Calculations on ZnIn₄P₄S (space group R3m) with r2SCAN+rVV10 yield a bulk modulus of 70 GPa.

With r2SCAN shifted to the HSE06 gap, we obtain for CaBi2InO6 (space group R3) a calculated onset above band gap of 0.64 eV, an onset of direct absorption at 10 per μm of 1.48 eV, a direct absorption at 589 nm of 0.21 per μm and an efficiency of an ideal solar cell 0.5 μm thick by direct absorption of 10.2 %.

Calculations on Y₂PdPt₄Si₃ (space group P-4m2) with r2SCAN yield an electrons per atom (filled shells, Y 4d) of 2.0, a band centre from the Fermi level (filled shells, Y 4d) of -3.03 eV, an electrons per atom (filled shells, Pd 4d) of 9.3, a band centre from the Fermi level (filled shells, Pd 4d) of -3.15 eV, an electrons per atom (filled shells, Pt 5d) of 9.0 and a band centre from the Fermi level (filled shells, Pt 5d) of -4.28 eV.

With r2SCAN+rVV10, we obtain for Hg₂AsCl (space group Pmma) a calculated least direct gap of 0.54 eV and a calculated band gap with spin-orbit coupling of 0.61 eV.

Calculations on MgCu4Zn3 (space group P4/mmm) with r2SCAN yield a permittivity at 633 nm (ε1) of -11 and a permittivity at 633 nm (ε2) of 2.2.

With r2SCAN, we obtain for K4NaMg3F12 (space group Im-3m) an interband ε2 (0.5 eV) of 0.73, an interband ε2 (0.75 eV) of 0.34, an interband ε2 (1 eV) of 0.36, an interband ε2 (1.25 eV) of 0.06, an interband ε2 (1.5 eV) of 0.07 and an interband ε2 (2 eV) of 0.02.

With r2SCAN+U+rVV10, we obtain for MgNi₃F₈ (space group R-3m) an other spins edge below the valence band top of 0.03 eV and an other spins edge above the conduction band bottom of 0.56 eV.

With r2SCAN, we obtain for Sc₅Zr₃ (space group Pmn2₁) a bulk modulus of 69 GPa.

Calculations on Tl₂CuPaSe₄ (space group P2/m) with HSE06 yield a calculated band gap of 0.83 eV.

With r2SCAN+U, we obtain for Ba₂FeTiO₆ (space group P3m1) a volume of 13.1 Å³ per atom.

With r2SCAN, we obtain for Yb₃Cu₆Sn₅ (space group Immm) a mean Bader basin volume (Yb) of 16.8 Å³, a mean Bader basin volume (Cu) of 15.7 Å³ and a mean Bader basin volume (Sn) of 25.3 Å³.

Calculations on Hg₃OCl₂ (space group P-1) with r2SCAN+rVV10 shifted to the HSE06 gap yield a refractive index at long wavelengths of 2.18, an electronic permittivity of 4.76, a refractive index at 589 nm of 2.32, a birefringence at long wavelengths of 0.401, a birefringence at 589 nm of 0.514 and a Abbe number of 9.9.

With r2SCAN, we obtain for BaCu₂Se₃ (space group P2₁/m) a wavelength (dip in reflectance) of 410 nm and a reflectance (dip in reflectance) of 19 %.

With r2SCAN, we obtain for Hf₄C₂SbAs (space group P-6m2) a reflectance (450 nm) of 42 %, a reflectance (550 nm) of 50 %, a reflectance (633 nm) of 55 % and a reflectance (650 nm) of 55 %.

Calculations on LiTa₃O₈ (space group Pmma) with r2SCAN yield a hole mass (along b) of 1.7 m_e and a hole mass (along a) of 16 m_e.

With r2SCAN+U+rVV10, we obtain for KSr3Cu4Cl12 (space group R32) an electrons per atom (filled shells, K 3p) of 6.0, a band centre from the Fermi level (filled shells, K 3p) of -12.70 eV, an electrons per atom (filled shells, Cu 3d) of 9.7, a band centre from the Fermi level (filled shells, Cu 3d) of -1.99 eV, an electrons per atom (filled shells, Cl 3p) of 5.7 and a band centre from the Fermi level (filled shells, Cl 3p) of -2.86 eV.

With r2SCAN+rVV10, we obtain for RbZnSbBr₆ (space group P312) a formation energy of -1.04 eV per atom.

Calculations on Ag₃ZrBr₂Cl₆ (space group C2/m) with r2SCAN+rVV10 yield a resistivity times mean free path along worst axis of 79.3 ×10⁻¹⁶ Ω m².

Calculations on C₅H₃AgN₆ (space group P2₁/c) with r2SCAN+rVV10 yield an electron effective mass of 4.20 electron masses.

Calculations on CaRu₄Si₂ (space group Cmmm) with r2SCAN yield a mean Bader charge (Ca) of 1.39 e, a mean Bader charge (Ru) of -0.30 e and a mean Bader charge (Si) of -0.09 e.

With r2SCAN+rVV10, we obtain for Ag₄SbTe₂ (space group C2) an electrons per atom (filled shells, Te 5s) of 1.9, a band centre from the Fermi level (filled shells, Te 5s) of -11.50 eV, an electrons per atom (filled shells, Te 5p) of 4.6 and a band centre from the Fermi level (filled shells, Te 5p) of -3.01 eV.

With r2SCAN+rVV10, we obtain for Ba₂AgP₂ (space group C2/m) a gap slope with pressure of -23.4 meV/GPa, a calculated gap slope with log volume of 1.22 eV, a calculated least direct gap slope with log volume of 1.22 eV and a hydrostatic bulk modulus of 52.1 GPa.

With r2SCAN, we obtain for Mg₅PtAu₄ (space group P4/mmm) a calculated band gap with spin-orbit coupling of 0.00 eV.

With r2SCAN, we obtain for Hf₂MoFe₃ (space group R-3m) a formation energy of -0.15 eV per atom.